## gaseous TeBr(NH2), name: amidobromotellurium
G0W0@ωB97X-D3(BJ)//ωB97X-D3(BJ) results
remark: not checked against measurements
vertical ionization energy from occupied level 2 (counted from the HOMO, degenerate levels as one): 10.3 eV
vertical ionization energy from occupied level 3 (counted from the HOMO, degenerate levels as one): 10.8 eV
vertical ionization energy from occupied level 4 (counted from the HOMO, degenerate levels as one): 11.1 eV
vertical ionization energy from occupied level 5 (counted from the HOMO, degenerate levels as one): 12.2 eV
vertical ionization energy from occupied level 6 (counted from the HOMO, degenerate levels as one): 14.2 eV
vertical ionization energy from occupied level 7 (counted from the HOMO, degenerate levels as one): 17.3 eV

## gaseous Te(OMe)2, name: dimethoxotellurium
G0W0@ωB97X-D3(BJ)//ωB97X-D3(BJ) results
remark: not checked against measurements
vertical ionization energy from occupied level 2 (counted from the HOMO, degenerate levels as one): 10.7 eV
vertical ionization energy from occupied level 3 (counted from the HOMO, degenerate levels as one): 11.9 eV
vertical ionization energy from occupied level 4 (counted from the HOMO, degenerate levels as one): 14.1 eV
vertical ionization energy from occupied level 5 (counted from the HOMO, degenerate levels as one): 15.4 eV
vertical ionization energy from occupied level 6 (counted from the HOMO, degenerate levels as one): 15.4 eV
vertical ionization energy from occupied level 7 (counted from the HOMO, degenerate levels as one): 15.9 eV

## gaseous Ga(tBu)3, name: tris(tert-butyl)gallium
G0W0@ωB97X-D3(BJ)//ωB97X-D3(BJ) results
remark: not checked against measurements
vertical ionization energy from occupied level 2 (counted from the HOMO, degenerate levels as one): 11.2 eV
vertical ionization energy from occupied level 3 (counted from the HOMO, degenerate levels as one): 11.6 eV
vertical ionization energy from occupied level 4 (counted from the HOMO, degenerate levels as one): 11.7 eV
vertical ionization energy from occupied level 5 (counted from the HOMO, degenerate levels as one): 12.9 eV
vertical ionization energy from occupied level 6 (counted from the HOMO, degenerate levels as one): 13.3 eV
vertical ionization energy from occupied level 7 (counted from the HOMO, degenerate levels as one): 13.6 eV

## gaseous InI3, name: indium triiodide
G0W0@ωB97X-D3(BJ)//ωB97X-D3(BJ) results
remark: not checked against measurements
vertical ionization energy from occupied level 2 (counted from the HOMO, degenerate levels as one): 10.0 eV
vertical ionization energy from occupied level 3 (counted from the HOMO, degenerate levels as one): 10.1 eV
vertical ionization energy from occupied level 4 (counted from the HOMO, degenerate levels as one): 10.7 eV
vertical ionization energy from occupied level 5 (counted from the HOMO, degenerate levels as one): 11.4 eV
vertical ionization energy from occupied level 6 (counted from the HOMO, degenerate levels as one): 14.1 eV
vertical ionization energy from occupied level 7 (counted from the HOMO, degenerate levels as one): 21.0 eV

## gaseous MgCl(NiPr2), name: chloro(diisopropylamido)magnesium
G0W0@ωB97X-D3(BJ)//ωB97X-D3(BJ) results
remark: not checked against measurements
vertical ionization energy from occupied level 2 (counted from the HOMO, degenerate levels as one): 10.4 eV
vertical ionization energy from occupied level 3 (counted from the HOMO, degenerate levels as one): 11.2 eV
vertical ionization energy from occupied level 4 (counted from the HOMO, degenerate levels as one): 11.8 eV
vertical ionization energy from occupied level 5 (counted from the HOMO, degenerate levels as one): 12.2 eV
vertical ionization energy from occupied level 6 (counted from the HOMO, degenerate levels as one): 12.3 eV
vertical ionization energy from occupied level 7 (counted from the HOMO, degenerate levels as one): 12.7 eV

## gaseous GaCl(OH2), name: aquachlorogallium
G0W0@ωB97X-D3(BJ)//ωB97X-D3(BJ) results
remark: not checked against measurements
vertical ionization energy from occupied level 2 (counted from the HOMO, degenerate levels as one): 11.0 eV
vertical ionization energy from occupied level 3 (counted from the HOMO, degenerate levels as one): 12.9 eV
vertical ionization energy from occupied level 4 (counted from the HOMO, degenerate levels as one): 14.0 eV
vertical ionization energy from occupied level 5 (counted from the HOMO, degenerate levels as one): 15.8 eV
vertical ionization energy from occupied level 6 (counted from the HOMO, degenerate levels as one): 19.7 eV
vertical ionization energy from occupied level 7 (counted from the HOMO, degenerate levels as one): 23.8 eV

## gaseous InH3(NHMe2), name: (dimethylamine)trihydridoindium
G0W0@ωB97X-D3(BJ)//ωB97X-D3(BJ) results
remark: not checked against measurements
vertical ionization energy from occupied level 2 (counted from the HOMO, degenerate levels as one): 10.7 eV
vertical ionization energy from occupied level 3 (counted from the HOMO, degenerate levels as one): 13.7 eV
vertical ionization energy from occupied level 4 (counted from the HOMO, degenerate levels as one): 14.1 eV
vertical ionization energy from occupied level 5 (counted from the HOMO, degenerate levels as one): 14.3 eV
vertical ionization energy from occupied level 6 (counted from the HOMO, degenerate levels as one): 14.9 eV
vertical ionization energy from occupied level 7 (counted from the HOMO, degenerate levels as one): 16.2 eV